Simulation summary

Within HSE06+D3(BJ), Na2ThBr5Cl in Cm is found to have a K0 of 14 GPa. Within r²SCAN, Cu2Ga2SSe3 in C2 is found to have a K0 of 73 GPa. Within r²SCAN, Li2HgSnSeTe3 in Cm is found to have a K0 of 29 GPa. Pd2Zn3 in P-3m1 was studied in PET-OMat-S (machine-learned potential), where its K0 equals 102 GPa. sodium silver titanium sulfide (NaAg3TiS4) in P-43m was studied in GGA-PBEsol, where its K0 equals 41 GPa. Ni3Ag3Sn2 intermetallic in P-6m2 was studied in GGA-PBEsol, where its K0 equals 133 GPa. Within GGA-PBEsol, Pt2CoNi intermetallic in C2/m is found to have a K0 of 255 GPa. Within PET-OMAD-S+D3(BJ) (machine-learned potential), SrCa2NSb in P4/mmm is found to have a K0 of 61 GPa. Ce2Zn2Al4SiGe in Amm2 was studied in PET-OMat-S (machine-learned potential), where its K0 equals 74 GPa. ZrPdSi in P-62m was studied in MACE-MPA-0 (machine-learned potential), where its K0 equals 152 GPa. CuBTeSe in Cc was studied in HSE, where its K0 equals 82 GPa. Within PET-OMat-S+D3(BJ) (machine-learned potential), lithium silver sulfide (LiAgS) in Cmme is found to have a K0 of 46 GPa. PdSbSe in Pmn21 was studied in PET-MAD-S 1.6 (machine-learned potential), where its K0 equals 83 GPa. Cd3ZnSTe3 in P3m1 was studied in GGA-PBEsol, where its K0 equals 46 GPa. Within HSE, cobalt aluminum germanide (Co2Al2Ge) in P-3m1 is found to have a K0 of 171 GPa. W3Ru5 intermetallic in P-6m2 was studied in PET-OMAD-S (machine-learned potential), where its K0 equals 330 GPa. CAS2 (CaAl2Si2O8) in P-3 was studied in GGA-PBEsol, where its K0 equals 103 GPa. Experimentally, CaAl2Si2O8 (anorthite, P-1) has a bulk modulus of 80 GPa (single crystal, high-pressure X-ray diffraction). Within GGA-PBEsol, niobium gold aluminum carbide (Nb4AuAlC2) in P-6m2 is found to have a K0 of 200 GPa. Within MACE-MPA-0 (machine-learned potential), cesium lithium thorium oxide (Cs2Li2ThO4) in C2/m is found to have a K0 of 43 GPa. lanthanum yttrium selenide (LaYSe4) in C2/m was studied in r²SCAN, where its K0 equals 59 GPa. Ba2Ga2Al2Se3S5 in P1 was studied in GGA-PBEsol, where its K0 equals 33 GPa. Within MACE-MPA-0 (machine-learned potential), tin cobalt germanide (SnCo3Ge2) in P6/mmm is found to have a K0 of 167 GPa. Within MACE-MPA-0+D3(BJ) (machine-learned potential), NaCd2InSe3S in Cm is found to have a K0 of 40 GPa. Cs2RuZnC6N6 in Fm-3m was studied in GGA-PBEsol, where its K0 equals 62 GPa.